First-principles data

SOCl2 adsorbed on hydroxylated monoclinic HfO2(-111), with 2.3 terminal OH and 2.3 bridging OH per nm² (coverage 0.76 per nm², reacted: split into SOCl (on Hf and O) and Cl (on Hf), 1 S-Cl bond opened) was studied in ωB97M-V//r2SCAN+rVV10 (remark: not checked against measurements; other products may be lower), where its reactive adsorption energy from the gas (negative if exothermic) equals -2.72 eV.

Within one-shot HSE06 on r2SCAN+rVV10 orbitals and geometries, a free-standing (001) film of 6 cation layers cut from tetragonal (P42/nmc) ZrO2 (indexed on a 3.6 × 3.6 × 5.2 Å cell, with 1 × (O replaced by NH) on each face per 26 Å² cell) (remark: not checked against measurements; sensitive to the arrangement of H; the k-mesh can miss a band edge) is found to have an electron affinity (from the bulk band edge, mean of both faces) of 2.05 eV.

Within RPBE//r2SCAN+rVV10, Si₀.₅Ge₀.₅(100)-(2×1) with one H per dimer atom, after Br substitution of 1.6 H per nm² (1.23 nm² slab cell) (remark: one random arrangement of the alloy; r2SCAN+rVV10 missed its lab check on level shifts) is found to have a shift of the vacuum level from the unmodified surface (against the potential deep in the slab) of 0.33 eV.

An O atom (bonded to 2 In and 1 Ga; 2.66 Å from the defect) at interstitial H (charge -1; as a hydroxyl; nearest metals Ga at 2.4 Å, In at 2.5 Å, Zn at 2.7 Å, In at 2.9 Å and In at 3.0 Å) in low-density amorphous InGaZnO₄ (4.75 g/cm³) was studied in r2SCAN (remark: such values missed their lab check; a learned potential made the glass; metals trap two of the electrons, and in HSE06 such forms are almost never as stable as charge +1), where its quadrupole coupling C_Q of ¹⁷O equals 5.23 MHz and its field-gradient asymmetry η equals 0.88.

Within RPBE//rev-vdW-DF2, the reaction SiH2SiH2* → 2 SiH2* on Mo(111) (remark: the barrier may be too low, as DFT didn't follow the whole path; the saddle is mainly another motion than the bond's breaking) is found to have an activation barrier from the adsorbed reactant of 0.70 eV.

Within r2SCAN, a vacancy of N next to a vacancy of Si in β-Si3N4 [P63/m] (on the N site with 3 Si neighbours at a mean 1.73 Å, net spin 1 μB at charge -2 and 0 μB at charge -3) (remark: one charge is never the lowest (negative U)) is found to have a mass-weighted displacement ΔQ between the charge states (-2/-3) of 1.14 amu^½ Å and a largest displacement of an atom between the charge states (-2/-3) of 0.14 Å.

W solute at the (101̄1)[12̄10] symmetrical tilt grain boundary in hcp Ru (0.66 nm² per solute atom) was studied in r2SCAN (remark: this method missed its lab check), where its segregation energy from a substitutional site in bulk Ru (negative if bound) (most stable site) equals -0.21 eV.

Within PBE0-D3(BJ), the gas-phase reaction TiCpH(OMe)2 → TiCp(OMe) + MeOH is found to have a magnitude of the transition state's imaginary frequency of 1269 cm-1, a Ti-H distance in the transition state (breaking bond) of 1.840 Å, a Ti-O distance in the transition state (breaking bond) of 1.970 Å and a O-H distance in the transition state (forming bond) of 1.202 Å.